First-principles data

Si dangling bond with two Si and one O back bonds near the Si(001)/SiO2 interface, 1.3 Å into the Si from interface 1, E_F at the Si VBM (p-type limit), against H2 molecules
functional: HISS
remark: one site in one model; not checked against measurements
defect formation energy from the H-passivated site, charge state +1: 1.04 eV
defect formation energy from the H-passivated site, charge state 0: 1.44 eV
defect formation energy from the H-passivated site, charge state -1: 3.01 eV